Simulation summary

| crystal | space group | case | theory | result |
|---|---|---|---|---|
| Mg2Ag3PdAl4 | P1, no. 1 | - | DFT (PBEsol) | N(E) within ~0.4 eV of EF 0.282 states/eV per atom; ΔE_mix vs. C2/m MgAg2Al2 and C2/m MgPd2Al2 -9.363 meV atom⁻¹ |
| La2Ni2Ga | C2/c | - | r2SCAN+SOC | N(E) within ~0.4 eV of EF 0.695 states/eV per atom |
| Sc3Rh2PdGa3 | P31m, no. 157 | - | SCAN | N(E) within ~0.4 eV of EF 0.641 states/eV per atom |
| CaPd2NiGa4 | R-3m | Pt substituting for Pd, 1 in 8 | DFT (PBEsol) | N(E) within ~0.4 eV of EF 0.402 states/eV per atom |
| Y5C | R-3m, no. 166 | neutral Y vacancy (site 3 of 3), 24 atoms/cell | hybrid DFT (HSE06) | N(E) within ~0.4 eV of EF 0.998 states/eV per atom |
| Y6GaAs2Se3 | C2/m | - | DFT (r2SCAN) | N(E) within ~0.4 eV of EF 0.278 states/eV per atom |
| Nb2WCo9 | R3m, no. 160 | neutral Nb vacancy (site 2 of 2), 36 atoms/cell | DFT (PBEsol) | N(E) within ~0.4 eV of EF 1.107 states/eV per atom; spin polarization near EF -35.14 %; net magnetic moment of the simulation cell (spin only) 17.37 μB; maximum local spin moment 1.100 μB |
| Ti6Al2P | P-62m, no. 189 | neutral Al antisite on the Ti site (14-fold site), 54 atoms/cell | mBEEF | N(E) within ~0.4 eV of EF 0.831 states/eV per atom |
| L10 TaIr | - | Nb replacing Ta, with 6.25% niobium | DFT (r2SCAN) | N(E) within ~0.4 eV of EF 0.709 states/eV per atom |
| AuInSn | P4_2/mmc, no. 131 | Ge replacing Sn, with 25% germanium | SCAN | N(E) within ~0.4 eV of EF 0.339 states/eV per atom |
| HfTiCu2Ge4 | P4mm | W substituting for Ti, 1 in 4 | DFT (r2SCAN) | N(E) within ~0.4 eV of EF 0.292 states/eV per atom |
| W3Ti5Si8 | Pmm2, no. 25 | neutral Ti vacancy (site 3 of 3), 32 atoms/cell | DFT (PBEsol) | N(E) within ~0.4 eV of EF 0.561 states/eV per atom |
| ZrPt6Sn | P4/mmm, no. 123 | - | N12 | N(E) within ~0.4 eV of EF 0.329 states/eV per atom |
| Ti4SnC2P | P-6m2, no. 187 | Ta replacing Ti (site 2 of 2), substitution level 1/16 | hybrid DFT (HSE06) | N(E) within ~0.4 eV of EF 0.248 states/eV per atom |
| TaNbMoCr | F-43m | W substituting for Mo, 1 in 8 | DFT (r2SCAN) | N(E) within ~0.4 eV of EF 0.932 states/eV per atom |
| PtPd3 | P-6m2, no. 187 | - | DFT (PBEsol) | N(E) within ~0.4 eV of EF 1.690 states/eV per atom |